Calculated properties

With r2SCAN ΔSCF, we obtain for an In atom (neighbours O at 2.08, 2.10, 2.26, 2.30 and 2.61 Å; H at 1.83 Å; nearest metal In at 3.44 Å; 1.83 Å from the defect) at interstitial H (charge -1; as H on metal; nearest metals In at 1.8 Å, In at 1.9 Å, Zn at 3.0 Å, In at 3.2 Å and Ga at 3.2 Å) in amorphous In-Ga-Zn-O (In:Ga:Zn = 3:2:1) (remark: not checked against measurements; a learned potential made the glass; usually not the lowest form at this charge; includes a lasting rearrangement of the glass; without the cell's charged background, about 0.2 eV higher per unit of positive charge) an In 3d core-level binding energy shift relative to the In average in the defect-free film of 0.11 eV.
Calculations on K_Y in YAG (yttrium aluminium garnet) (μi = μi(pure element) for every species) with hybrid DFT (HSE06) (remark: a hybrid suits this metal reservoir poorly; not checked against measurements) yield a formation energy (EF = Eg/2) of 7.56 eV, a q minimizing the formation energy E_f(q) at EF = Eg/2 above the VBM of -2 e, a formation energy in the +1 charge state with the Fermi level at the valence band maximum of 10.76 eV, a formation energy in the 0 charge state with the Fermi level at the valence band maximum of 11.33 eV, a formation energy in the -1 charge state with the Fermi level at the valence band maximum of 12.43 eV and a formation energy in the -2 charge state with the Fermi level at the valence band maximum of 13.84 eV.
With r2SCAN+rVV10 on r2SCAN geometries, we obtain for an additional gallium atom in the amorphous Al3O3N matrix (averaged over the lowest-energy site in each cell) (remark: not checked against measurements; a learned potential made the glass) a charge-state transition level (3+/+) referenced to the VBM of 1.45 eV.
With r2SCAN+rVV10, we obtain for the reaction Ga(NH2)* + Cl* + NH3(g) → Ga(NH2)2* + HCl(g) at a top Ga atom (originally bonded to 3 N and 2 Cl) on GaN(0001) with Cl at three quarters of a monolayer relative to the top Ga layer (1.05 nm^2 surface supercell) (remark: not checked against measurements; a state may be metastable; the polar slab has an unscreened field) an energy change on ligand uptake of 0.66 eV.
With r2SCAN+rVV10, we obtain for Lu-doped polar orthorhombic Hf0.5Zr0.5O2 (Pca2₁) with Lu on 6.25% of cation sites and charge-compensating vacancies on 1.56% of O sites (on a (111) polar-phase template at 0% epitaxial strain, in its own energetically favored orientation, one Hf15Zr15Lu2O63 quasirandom configuration) an effective coordination of O atoms of 3.4 and an average bond length lav of O of 2.139 Å.
Calculations on an O atom (bonded to 3 In; 3.67 Å from the defect) at an O vacancy (charge +2; the missing O was bonded to 3 In and 1 Ga; nearest metals Ga at 2.0 Å, In at 2.3 Å, In at 2.7 Å, In at 2.8 Å and In at 3.1 Å) in amorphous oxide of In and Ga in the atomic ratio 3:1 with LAK on r2SCAN geometries (remark: such values missed their lab check; a learned potential made the glass) yield a ¹⁷O quadrupolar coupling constant C_Q of 5.14 MHz.
Calculations on gaseous Cu(OAc) (name: (acetato)copper) with binary-encounter-Bethe (BEB) theory on G0W0 levels//ωB97X-D3(BJ) (remark: not checked against measurements) yield a σ_max (total electron-impact ionization) of 12.0 Å² and an electron ionization (EI) cross-section peak energy of 100 eV.
Calculations on the Va_B–C_N pair in cubic boron nitride (charge -1, spin 1/2, about Cs symmetry, nucleus: B with 4 N at 1.52 to 1.59 Å, 1.52 Å from the atom with the most spin, mean of 2 alike, the lower in isotropic coupling's size of 2 such) with r2SCAN on HSE06 geometries (remark: in a test radical the isotropic part was over 25% off the all-electron value) yield an a_iso(¹¹B) of -13.2 MHz and an axial part b of the boron-11 hyperfine tensor (where A∥ = a + 2b) of 2.37 MHz.